DFT results

We ran DFT (r2SCAN) on orthorhombic Ga$_5$N$_3$SeS$_2$ in Pmm2 and found that its mean distance from S to its 2 nearest neighbours is 2.265 Å.
We ran DFT (r2SCAN) on orthorhombic Ba$_2$Sn$_2$S$_3$O$_3$ in Fmmm and found that its mean distance from S to its 2 nearest neighbours is 2.553 Å.
We ran rev-vdW-DF2 on triclinic Se$_3$S$_5$ in P1 and found that its mean distance from S to its 2 nearest neighbours is 2.199 Å.
We ran DFT (PBEsol) on BaAg2SnSe2STe in P1 and found that its mean distance from S to its 2 nearest neighbours is 2.456 Å.
When SrNiS2O in Cmcm is calculated with DFT (r2SCAN), the mean distance from S to its 2 nearest neighbours is 2.387 Å.
When orthorhombic In$_2$Ga$_2$Se$_3$S in Fmm2 is calculated with DFT (r2SCAN), the mean distance from S to its 2 nearest neighbours is 2.297 Å.
We ran DFT (r2SCAN) on orthorhombic In$_2$Ga$_2$TeS$_3$ in Fmm2 and found that its mean distance from S to its 2 nearest neighbours is 2.304 Å.
When monoclinic In$_2$Al$_2$Se$_3$S in Cm is calculated with DFT (r2SCAN), the mean distance from S to its 2 nearest neighbours is 2.240 Å and the mean distance from Se to its 2 nearest neighbours is 2.385 Å.